DFT results

crystal & space group & system & functional & result \\
\hline
Mg2SiSe6S & R3 & - & PBE+D3(BJ) & volume 23.1 Å³ per atom \\
Mg & Fm-3m & neutral N at an interstitial site, 27-atom host supercell & DFT (PBEsol) & electronic density of states near the Fermi level (within about 0.4 eV) 0.463 states/eV per atom \\
KNaSe & F-43m & (110) surface, 5.2 Å film & r2SCAN meta-GGA & ionisation energy 3.75 eV \\
Si4Ge3C & P-43m & - & r2SCAN meta-GGA & electronic density of states near the Fermi level (within about 0.4 eV) 0.055 states/eV per atom \\
ordered Ge0.5Si2.5N4 & Pm & neutral N monovacancy (site 5 of 8), 28-atom host supercell & DFT (PBEsol) & average nearest-neighbor outward relaxation at the defect site -0.089 Å; maximum host-atom displacement 0.175 Å \\
MnFe2 & P-3m1 & (10-10) surface, 6.8 Å film & DFT (PBEsol) & E_vac − EF 4.18 eV \\
ordered Mo0.25W0.75S2 & R3m & sheet, layer count 1 & DFT (PBEsol) & mh* (harmonic average over directions) 2.293 m₀ \\
ordered Sn0.25Si0.75 (11-20) & R3m & hydrogen-terminated film, 12.2 Å thick & HSE06 hybrid DFT & calculated minimum direct band gap 1.498 eV \\
ordered Bi2S1.5Se1.5 & C2/m & - & PBE+D3(BJ) & formation energy per atom -0.43 eV/atom \\
Ti2CN (10-10) & R-3m & 5.2 Å slab & r2SCAN meta-GGA & E_vac − EF 4.04 eV \\
Sn2Si3Ge5 & C2 & - & GFN1-xTB (tight binding) & volume 24.7 Å³ per atom \\
Sr4PtO6 & R-3c & Fe substituting for Pt, 1 in 4 & DFT (PBEsol) & total magnetization of the cell 2 μ_B; largest on-site spin moment 1.744 μ_B \\